First-principles data

With transition-state theory on ωB97M-V//r²SCAN+rVV10, we obtain for the reaction O-H* + Al(iBu)3 → O-Al(iBu)2* + isobutane (Al(iBu)3 = triisobutylaluminium) on methylated amorphous SiO₂ as a model for SiOCH, with 2.8 Si–CH₃ nm⁻² and 1.4 OH nm⁻² (lateral cell area 1.45 nm², under 10 Pa of gas) (remark: r2SCAN+rVV10 missed its lab check on sticking probabilities; one patch of a glass that a learned potential made; the slab may have a lower form) a log10 of the reverse rate constant in s⁻¹ (250 °C) of -5.2 and a log10 of the reaction probability per collision (250 °C) of 0.0. With HSE06 on r²SCAN geometries, we obtain for an O atom (bonded to 2 In and 1 Ga at 1.83 to 2.20 Å) in a-In-Ga-O (cation ratio In:Ga = 1:1) (melt-quench model no. 2, without defects) (remark: such values missed their lab check; a learned potential made the glass) a quadrupole coupling C_Q of ¹⁷O of 5.00 MHz. Calculations on an isolated pair of neutral O and Rh atoms (lowest electronic state found, the interaction energy over the bare nuclei's repulsion) with scalar-relativistic r²SCAN (remark: not checked against measurements) yield a screening function (0.15 Å apart) of 0.340, a screening function (0.2 Å apart) of 0.265, a screening function (0.25 Å apart) of 0.206, a screening function (0.3 Å apart) of 0.161, a screening function (0.35 Å apart) of 0.128 and a screening function (0.4 Å apart) of 0.103. With rev-vdW-DF2, we obtain for SiCl₃N(CH₃)₂ adspecies on the Si termination of NbSi₂(101̄2) a C-N bond length within the adsorbate of 1.48 Å, a N-Si bond length within the adsorbate of 1.74 Å and a longest Si-Cl bond length within the adsorbate of 2.06 Å.